| formula | case | theory | remark | result |
|---|---|---|---|---|
| amorphous 83.7ZnO-16.3Al2O3 (mol%) | - | r²SCAN with HSE06's shift | a learned potential made the glass | real part of the refractive index at 633 nm 1.871 |
| a-Zr0.56Hf0.37La0.07O1.087N0.585 | - | r²SCAN+rVV10 | a learned potential made the glass | mass density (ρ) 7.10 g cm⁻³ |
| amorphous 67.5HfO2-32.5Al2O3 (mol%) | - | r²SCAN+rVV10 | a learned potential made the glass; this method failed its lab check; its conductivities tend to be low | κ_AF at 600 K 1.13 W/m-K |
| amorphous 38.7SiO2-7.5La2O3-53.8TeO2 (mol%) | - | r²SCAN+rVV10 | a learned potential made the glass | mass density (ρ) 4.62 g cm⁻³ |
| amorphous 68.4ZnO-26.3GeO2-5.3Ga2O3 (mol%) | - | r²SCAN+rVV10 | a learned potential made the glass | mass density (ρ) 5.14 g cm⁻³ |
| amorphous 40.8Nb2O5-25.4ZrO2-33.8TeO2 (mol%) | - | r²SCAN+rVV10 | a learned potential made the glass | mass density (ρ) 4.86 g cm⁻³ |
| a-Ga40O60 | niobium-on-gallium substitution (Nb_Ga), site-averaged | HSE06 | this method missed its lab check; a learned potential made the glass; only 2 of 6 sites gave a value | vertical level position in the gap measured from E_V, charge change -1 to 0 3.02 eV; vertical defect level below E_c, charge state -1 to 0 0.76 eV |
| amorphous Si70Al30 oxynitride with 15% N | - | r²SCAN+rVV10 | a learned potential made the glass | optical dielectric constant 2.60; ε(0) 5.72 |
| amorphous Hf56Ti44 oxide | - | r²SCAN+rVV10 | a learned potential made the glass; this method failed its lab check; its conductivities tend to be low | κ_AF at 600 K 1.07 W/m-K |
| a-Ta28.57O71.43 | cobalt-on-tantalum substitution (Co_Ta), site-averaged | r2SCAN | the same calculation in HSE06 failed its lab check; a learned potential made the glass | ε(0/1-) − E_v 0.83 eV; ε(1-/2-) − E_v 1.25 eV; ε(2-/3-) − E_v 2.20 eV; ε(3-/4-) − E_v 4.00 eV; ε(0/2-) − E_v 1.04 eV |
| a-Si40N40O20 | platinum-on-silicon substitution (Pt_Si), E_F = E_VBM, μ_Pt = E(fcc Pt), μ_Si = E(elemental Si), energies per atom, average over sites | r2SCAN | the same calculation in HSE06 failed its lab check in oxides; a learned potential made the glass | formation energy in charge state +1 7.42 eV; formation energy in charge state 0 7.50 eV; formation energy in charge state -1 8.63 eV; formation energy in charge state -2 10.63 eV |
| amorphous Si50Ta50 oxide | - | r²SCAN+rVV10 | a learned potential made the glass; this method failed its lab check; its conductivities tend to be low | thermal conductivity at 300 K from Allen-Feldman theory 0.612 W/m-K; heat diffusivity at 300 K 0.321 mm²/s |
| amorphous 34.2In2O3-29.5ZnO-24.2SnO2-12.1HfO2 (mol%) | - | r²SCAN+rVV10 | a learned potential made the glass; this method failed its lab check; its conductivities tend to be low | κ_AF at 100 K 0.442 W/m-K; κ_AF at 150 K 0.580 W/m-K; κ_AF at 200 K 0.677 W/m-K; κ_AF at 250 K 0.743 W/m-K; κ_AF at 400 K 0.844 W/m-K; κ_AF at 500 K 0.874 W/m-K |
| a-Ge34S37Te29 | - | r²SCAN with HSE06's shift | a learned potential made the glass | real part of the refractive index at 1550 nm 2.864 |
| amorphous 73SiO2-27CaO (mol%) | - | r2SCAN | a learned potential made the glass | ε_s 6.479 |
| amorphous 81ZrO2-19BaO (mol%) | - | r²SCAN with HSE06's shift | a learned potential made the glass | computed Tauc bandgap E_g 5.171 eV; real part of the refractive index at 633 nm 2.104 |